DFT results

1. TlHfS2 (P3m1): r²SCAN+rVV10 enthalpy of formation -1.34 eV atom⁻¹